Calculated properties

## Al3 Ga1 In2 Sb6 (space group Pm), neutral interstitial O, 24-atom cell, from the pure elements
r²SCAN+rVV10 results
remark: doubtful: it includes the strain energy of another functional's geometry
energy of formation: -2.2 eV

## Ca1 Cu2 Mg2 (space group P-1)
DFT-LDA results
N(E) within ~0.4 eV of EF: 0.453 states/eV per atom

## Rh2ZnIn2 (space group P4/mbm), neutral Zn-on-In antisite, 30-atom cell, from the pure elements
rev-vdW-DF2 results
remark: doubtful: it includes the strain energy of another functional's geometry
energy of formation: 0.1 eV

## Al2 Co3 Hf1 (space group P-3m1), neutral Hf-site vacancy, 36-atom cell, from the pure elements
PET-OMat-S (machine-learned potential) results
energy of formation: 3.2 eV